| formula | space group | functional | result |
|---|---|---|---|
| C11H16NO5P | No. 4 | r2SCAN+rVV10 | hole effective mass along the b axis 1.4 m_e |
| Ba2UO2(PO4)2 | No. 2 | DFT-r2SCAN | energy offset between the first and second valence bands 0.04 eV |
| YMoGe3 | No. 194 | DFT-r2SCAN | imaginary part of the dielectric constant due to interband transitions at 3 eV 27; imaginary part of the dielectric constant due to interband transitions at 5 eV 11 |
| Ba2In4Ga3Sn | P-4m2 | DFT-r2SCAN | average Bader volume per Ba atom 28.9 Å^3; average Bader volume per In atom 27.8 Å^3; average Bader volume per Ga atom 25.2 Å^3; average Bader volume per Sn atom 30.9 Å^3 |
| Ba2GdNpO6 | No. 225 | DFT-r2SCAN | mean atomic volume 17 A^3/atom |
| MgScInSe3 | No. 63 | r2SCAN+rVV10 | mean atomic volume 25 A^3/atom |
| Ca5MgGa6 | Immm | DFT-r2SCAN | intraband plasma frequency 3.77 eV; RMS Fermi velocity 6.39 ×10⁵ m/s; λ × ρ0 23.7 ×10⁻¹⁶ Ω m²; minimum plasma frequency 2.95 eV; largest principal plasma frequency 4.13 eV; ρ0λ along the best axis 19.9 ×10⁻¹⁶ Ω m² |
| Na2Mg2WO6 | No. 12 | DFT-HSE06 | computed energy band gap 4.8 eV |